1. HgZn8 [I4/mmm, tetragonal]: hybrid DFT (HSE06) density of states within about 0.2 eV of the Fermi energy 0.292 states/eV per atom
2. CrRh2 [Immm, orthorhombic]: MACE-MPA-0 (machine-learned potential) (remark: not the ground state; without LO-TO splitting) ω_max(Γ) 200 cm-1
3. Sc3RuPt2 [P4/mmm, tetragonal]: DFT (PBEsol) calculated band gap 0.00 eV
4. Hf2ZrNi4Sb4 [I-42m, tetragonal]: PET-OMat-S (machine-learned potential) heat of formation -0.60 eV per atom
5. SrSbAs [P3m1, trigonal], keeping the BaSbAs lattice: hybrid DFT (HSE06) calculated band gap 0.00 eV
6. ordered HgS0.25Se0.25Te0.5 [P3m1, trigonal]: Stillinger-Weber (force field) (remark: without LO-TO splitting) ω_max(Γ) 324 cm-1
7. AgBSe2 [Cc], at 2 GPa: PET-MAD-S 1.6 (machine-learned potential) (remark: without LO-TO splitting) ω_max(Γ) 830 cm-1
8. Pb2CGe [P63mc]: DFT (LDA) minimum optical phonon frequency ω_min at the Γ point (imaginary modes negative) 27.57 cm-1